Simulation summary

compound & symmetry & case & method & remark & result \\
\hline
MoSSe & - & two-dimensional structure & WC & - & IP 5.60 eV \\
Bi$_3$SbTe$_6$ & - & two-dimensional structure, +2.4% uniaxial strain along a shortest lattice vector & RPBE & - & electron affinity χ 4.47 eV \\
TiCr$_6$Ge$_6$ & P6/mmm & - & DFT (PBE) & - & maximum site-projected spin moment 0.000 Bohr magnetons \\
Cs$_2$NaLaCl$_6$ & P4/mmm & at 6 GPa & MACE-MPA-0 (machine-learned potential) & - & average volume per atom 28.7 Å3/atom \\
BaMnPbSb & Imm2 & - & DFT (PBEsol) & - & calculated band-gap energy 0.00 eV \\
CoCu & P3m1 & +1.5% biaxial strain in the (0001) plane & DFT (PBE) & - & average volume per atom 11.7 Å3/atom \\
ordered SnS$_{0.2}$Te$_{0.8}$ & I4/mmm & +1.5% uniaxial strain along [001], other dimensions held & DFT (PBE) & - & ⟨d$_{NN}$⟩ 3.082 Å; shortest Te nearest-neighbour distance 3.161 Å; longest Te–X distance (X = first-shell neighbor) 3.443 Å \\
ordered EuTe$_{0.5}$Se$_{0.5}$ & R-3m & - & DFT (PBEsol) & doubtful & D(E) averaged from about 0.2 eV below to about 0.2 eV above E$_F$ 0.445 states/eV per atom; spin polarization near the Fermi level 87.88 % \\
CuInSn$_2$ & P-3m1 & - & WC & - & ΔE$_f$ 0.04 eV/atom \\
ScHf$_2$Nb & Pmm2 & - & SevenNet-0 (machine-learned potential) & doubtful: it relaxed to a cell whose proportions differ from the given one's by over 8%; without LO-TO splitting & top zone-centre optical mode 139 cm-1 \\
LiInSe2 & P3m1 & - & DFT (PBEsol) & - & lowest ω$_{opt}$(Γ) (< 0 if imaginary) 38.59 cm-1 \\
Al$_2$InGaO$_6$ & R3 & at 4 GPa & DFT (PBEsol) & - & m$_e$* 0.30 m_0 \\